Mg₂Al₂FeS₆ (space group C2/m)
functional: r²SCAN
mean Fe-site bond distance (CN = 6): 2.506 Å

FeGaO₄ (space group P2₁/c)
functional: r²SCAN
remark: not the ground state
mean Fe-site bond distance (CN = 6): 1.850 Å